PdTeO3 (space group P21/m), +2% biaxial strain in the (001) plane, other dimensions held by HSE06 → calculated band gap 2.20 eV
CsGeO₆Cl (space group P312, #149), uniaxial strain ε = +1.6% along [11-20] by LDA → calculated band gap 2.12 eV
BaFeS2O8 (space group P-3m1), +1.5% uniaxial strain along [0001] by r2SCAN0 → calculated band gap 5.18 eV
pyrochlore Zr₂La₂O₇, +2.4% isotropic strain within the (111) plane by HSE06 → calculated band gap 5.57 eV